Calculated properties

| formula | symmetry | system | method | result |
|---|---|---|---|---|
| ZrNbCo₂As₂ | #11 | - | r²SCAN | crystal density 8.64 g/cc; cohesive energy 5.23 eV/atom; N(EF) 0.322 per eV per atom |
| PbFCl-type LaSF | - | - | r²SCAN | mean surface energy of the equilibrium morphology 0.72 J/m^2; Wulff area ratio A_{hkl}/A_total for the dominant form 41 %; equilibrium crystal shape (ECS) flatness 1.19; crystal elongation from the Wulff construction 1; ECS sphericity 0.93; 5 nm particle formation energy -3.348 eV/atom |
| Cu with 0.35% Zr, 20 nm grains and Σ5(310) boundaries | - | - | VASP (PBEsol) with Borisov's relation | activation energy for self-diffusion in the solute-decorated grain boundary 1.60 eV; solute retained in the grain interiors 0.000 at%; segregation energy E_seg -1.75 eV; log₁₀ of the lifetime τ in hours 4.62 |
| pre-perovskite PbTiO₃ | #87 | Tl substitutional on Pb (Tl_Pb) | r²SCAN | full width at half maximum of the defect emission at 300 K 0.68 eV; defect Huang-Rhys factor S 23.2 |
| HfO2: the (−111) surface of monoclinic HfO2 with 1 N and 3 H added, and 2 O removed, structure 6de324 | - | - | r²SCAN | E − E_start -1.96 eV |
| Y₂Rh | #140 | - | PBE | atomic volume 25 Å³ per atom |
| GaAlS3 | R-3m | (0001) surface | HSE06, with the vacuum from r2SCAN+rVV10 | HSE06 ionisation potential (IP) for the lowest-energy facet 7.90 eV |
| Ca3InP3 | Pnma | - | r²SCAN | electronic dielectric permittivity εel (r2SCAN meta-GGA) 8.28 |